Simulation summary

Calculations on InAl2P3(100) (Imm2) (7.9 Å film) with DFT (LDA) yield an ionisation energy of 5.77 eV. With DFT (LDA), we obtain for orthorhombic nickel germanide(010) (Pnma) (3.5 Å film) (remark: doubtful: it includes the strain energy of another functional's geometry) a γ_surf of 1.60 J/m2. With MACE-MPA-0+D3(BJ) (machine-learned potential), we obtain for ordered Zr0.25Ti0.75O2 (Cmmm) a mean atomic volume of 11.1 Å3/atom. With MACE-MPA-0 (machine-learned potential), we obtain for GeAs3 (Im-3m) (remark: doubtful: the cell and its end members may not have kept one structure) a mixing energy relative to Ge and As in the Pm-3m structure of -33.77 meV atom⁻¹. Calculations on ordered Al0.25In0.75P (P-43m) with CHGNet 0.3.0 (machine-learned potential) yield a v_t (polycrystal) of 1.352 km s⁻¹ and an elastic Debye temperature θ_D of 157.2 K. In experiments on Si0.5Ge0.5 (alloy, amorphous), the optical gap is 1.43 eV (film, hydrogenated a-Si,Ge:H, about 50 at.% Ge, magnetron sputtered, Tauc plot). Calculations on neutral antisite Ge on the Si sublattice (Ge_{Si}) in zincblende Si0.5Ge0.5 (32-atom cell) with DFT (PBEsol) yield a theoretical maximum bandgap in the neighbourhood of the Fermi energy of 0.461 eV and a theoretical ε(lowest unoccupied) − ε(highest occupied) of 0.461 eV. Calculations on the (001) surface of Mg2Zn (C2/c) (12.4 Å film) with DFT (PBEsol) yield an electronic density of states near the Fermi level (within about 0.2 eV) of 0.358 states/eV per atom. With vdW-DF-cx, we obtain for an atomically thin sheet of InSe (indium monoselenide) an electron affinity χ of 3.62 eV. With DFT (PBE), we obtain for SnSi5C6 (P31m) an elastic stiffness constant C13 of 54.94 GPa, an elastic stiffness constant C33 of 480.2 GPa, an elastic stiffness constant C44 of 131.8 GPa, a Poisson's ratio (Voigt–Reuss–Hill average) of 0.180, an empirical Vickers hardness estimate of 24.12 GPa and a polycrystalline longitudinal elastic wave velocity v_l of 10.08 km s⁻¹. Calculations on the (110) surface of rock-salt ZrN (Fm-3m) (9.7 Å film) with DFT (PBEsol) yield a mean nearest-neighbour (NN) spacing of 2.200 Å, a slab thickness between the outermost nuclei of 7.888 Å and a closest atom–atom distance of 2.158 Å. As measured, Ga2O3 (C2/m) has an electron affinity of 4 eV. Calculations on the (001) surface of β-Ga2O3 (C2/m) (5.6 Å film) with rev-vdW-DF2 yield an electron affinity χ of 5.49 eV. As measured, AlN (wurtzite, P63mc) has an electron affinity of 1.9 eV (298 K). With HSE06@PBE, we obtain for zincblende aluminum nitride(110) (7.7 Å film) an electron affinity χ of 2.75 eV.